First-principles data

WC predicts that ilmenite-type magnesium metastannate has a calculated band gap Eg of 2.73 eV. In the lab, MgSnO3 (phase not stated) shows an optical gap of 3.38 eV (film, direct allowed, spray-deposited from 1:1 Mg:Sn solution, annealed at 500 C, Tauc plot).